Computed values

crystal & system & theory & remark & result \\
\hline
m-hafnia & La_Hf–In_Hf center, charge -1, spin 1/2, about C1 symmetry, nucleus: O with 3 Hf at 2.05 to 2.13 Å, 2.74 Å from the atom with the most spin & PBEsol on HSE06 geometries & this charge is never the stable one & Fermi contact hyperfine coupling a_iso of ¹⁷O -3.10 MHz; ¹⁷O anisotropic hfi parameter (A∥ − a)/2 -4.93 MHz; oxygen-17 quadrupole coupling constant (QCC) 0.54 MHz; Voronoi spin population of the atom 0.030 electrons \\
alpha-aluminum oxide & Pd_Al defect, charge -2, spin 1/2, about C1 symmetry, nucleus: O with 3 Al at 1.78 to 1.89 Å and 1 Pd at 2.07 Å, 2.07 Å from the atom with the most spin & r2SCAN on HSE06 geometries & in a test radical the isotropic part was over 25% off the all-electron value & Fermi contact hyperfine coupling a_iso of ¹⁷O -44.1 MHz; ¹⁷O anisotropic hfi parameter (A∥ − a)/2 -13.3 MHz \\